DFT results

Formula; Symmetry; Case; Functional; Result
Zn3YCa2; -; slab model of the (110) surface, about 8 Å thick, with magnesium in place of the outermost calcium; DFT-PBEsol; "average nearest-neighbour interatomic distance 2.921 Å; z_max − z_min of the atomic positions 4.741 Å; separation between a replacement atom and the closest atom in the rest of the thin film 2.873 Å"
NiMn3 (0001) surface; P63/mmc; 3.9 Å thin film; DFT-r2SCAN; "average nearest-neighbour interatomic distance 2.259 Å; separation of the film's two opposite outermost atomic planes 2.061 Å; min. internuclear distance 2.215 Å"
K2CsAsO4 (100) surface; I-42m; 12.7 Å thin film; DFT-HSE06; "average nearest-neighbour interatomic distance 2.086 Å; separation of the film's two opposite outermost atomic planes 10.99 Å; min. internuclear distance 1.677 Å"
WIr; -; (110) film, about 8 Å thick ({100} on the underlying cubic axes), with Pt for the outermost Ir; DFT-PBEsol; "average nearest-neighbour interatomic distance 2.652 Å; z_max − z_min of the atomic positions 5.677 Å; separation between a replacement atom and the closest atom in the rest of the thin film 2.661 Å"
In2NiCa (001) surface; Cmcm; 7.5 Å thin film; DFT-r2SCAN; "average nearest-neighbour interatomic distance 2.672 Å; separation of the film's two opposite outermost atomic planes 6.545 Å; min. internuclear distance 2.610 Å"
B-Ta2O5 (001) surface; -; 8.1 Å thin film; DFT-HSE06; "average nearest-neighbour interatomic distance 1.837 Å; separation of the film's two opposite outermost atomic planes 9.181 Å; min. internuclear distance 1.727 Å"
GaZr2C (11-20) surface; R3m; 4.9 Å thin film; DFT-r2SCAN; "average nearest-neighbour interatomic distance 2.295 Å; separation of the film's two opposite outermost atomic planes 3.323 Å; min. internuclear distance 2.136 Å"
AlGa2Zr6; -; slab model of the (10-10) surface, slab thickness of about 13 Å, indexed in the ordered cell, Ga atoms nearest the surface replaced with In; DFT-PBEsol; "average nearest-neighbour interatomic distance 2.819 Å; z_max − z_min of the atomic positions 11.46 Å; separation between a replacement atom and the closest atom in the rest of the thin film 2.929 Å"